Simulation summary

When a Si vacancy with added 3 H near the interface of nitrided SiO2 on 4H-SiC(11-20) (2.2 Å into the 4H-SiC from interface 1) is calculated with HSE06 (remark: one site in one model; the defect moves or rebonds away from this site; includes a wider rearrangement of the stack; not checked against measurements), the ΔE_rxn of passivation by atom exchange with molecular H₂ (< 0 if exothermic, mid-gap Fermi level in 4H-SiC) is -4.86 eV.
When the Si dangling bond backed by N_2O, with added H, in the interface region of Si₂N₂O on a Si(001) substrate (3.4 Å into the amorphous Si2N2O from interface 2) is calculated with HSE06 (remark: one site in one model; a lower structure may be missing; not checked against measurements), the energy of passivation with H₂ molecules as the source or sink of atoms (EF midway between the Si VBM and CBM, negative if exothermic) is -0.20 eV.
When C on O's site with added H near the interface of amorphous Al2O3 on β-Ga2O3(-201) (0.8 Å into the β-Ga2O3 from interface 1) is calculated with HISS (remark: one site in one model; the defect moves or rebonds away from this site; the passivant doesn't stay bonded at the defect; an unsure charge correction; not checked against measurements), the passivation reaction energy (negative if exothermic) exchanging atoms with H2 molecules (Fermi level at mid-gap of β-Ga2O3) is -0.89 eV.
When a Si vacancy with added H near the interface of SiO2 on Si(001) (model 2) (2.7 Å into the Si from interface 1) is calculated with HSE06 (remark: one site in one model; includes a wider rearrangement of the stack; not checked against measurements), the energy of passivation with H₂ molecules as the source or sink of atoms (EF midway between the Si VBM and CBM, negative if exothermic) is -0.62 eV.
We ran HSE06 on a Ga vacancy with added 2 H near the interface of SiO2 on the polar faces of GaN (3.3 Å into the GaN from interface 1, the Ga face, (0001), of GaN against SiO2) (remark: one site in one model; not checked against measurements) and found that its ΔE_rxn for passivation at EF = (EC + EV)/2 of GaN (molecular H₂ reservoir, negative = exothermic) is -5.20 eV.
We ran HSE06 on substitutional zinc (Zn_In) with additional hydrogen near the a-HfO₂/a-In₂O₃ heterointerface (3.1 Å into the amorphous In2O3 from interface 1) (remark: one site in one model; includes a wider rearrangement of the stack; not checked against measurements) and found that its DFT reaction energy of passivation against H₂ molecules, EF at mid-gap in amorphous In₂O₃ (negative values exothermic) is -2.85 eV.
When a vacant N site with H introduced at the defect near the boundary between Si₃N₄ and (001)-oriented Si (3.7 Å into the amorphous Si3N4 from interface 1) is calculated with HISS (remark: one site in one model; not checked against measurements), the energy of passivation with H₂ molecules as the source or sink of atoms (EF midway between the Si VBM and CBM, negative if exothermic) is -0.91 eV.
We ran HISS on Pt_Si + H near the Si₄O₅N₂/Si(001) interface (3.4 Å into the Si from interface 1) (remark: one site in one model; not checked against measurements) and found that its energy of passivation with H₂ molecules as the source or sink of atoms (EF midway between the Si VBM and CBM, negative if exothermic) is -0.08 eV.
We ran HSE06 on a Ga vacancy with added 3 H near the interface of amorphous SiO2 on amorphous InGaZnO4 (2.6 Å into the amorphous InGaZnO4 from interface 1) (remark: one site in one model; includes a wider rearrangement of the stack; not checked against measurements) and found that its DFT reaction energy of passivation against H₂ molecules, EF at mid-gap in amorphous InGaZnO₄ (negative values exothermic) is -7.04 eV.
We ran HSE06 on an O vacancy with added H near the interface of amorphous HfO2 on amorphous InGaZnO4 (1.9 Å into the amorphous HfO2 from interface 1) (remark: one site in one model; includes a wider rearrangement of the stack; a lower structure may be missing; the passivant doesn't stay bonded at the defect; not checked against measurements) and found that its DFT reaction energy of passivation against H₂ molecules, EF at mid-gap in amorphous InGaZnO₄ (negative values exothermic) is -2.39 eV.
When a Ga vacancy with added H near the interface of amorphous SiO2 on β-Ga2O3(-201) (2.5 Å into the β-Ga2O3 from interface 1) is calculated with r²SCAN (remark: one site in one model; not checked against measurements), the passivation reaction energy (negative if exothermic) exchanging atoms with H2 molecules (Fermi level at mid-gap of β-Ga2O3) is -2.49 eV.
When defect complex V_O + 2 H near the heterointerface of an amorphous Al₂O₃ film on amorphous SiO₂ (1.7 Å into the amorphous SiO2 from interface 1) is calculated with HISS (remark: one site in one model; not checked against measurements), the DFT reaction energy of passivation against H₂ molecules, EF at mid-gap in amorphous Al₂O₃ (negative values exothermic) is -1.45 eV.